rVV10 gives a sheet of As2O3 (P21) (1 layer) a ΔH_f of -1.2 eV atom⁻¹.
PET-MAD-S 1.6 (machine-learned potential) gives monoclinic CdSbTe2Cl (C2/m, no. 12) a ΔH_f of -0.5 eV atom⁻¹.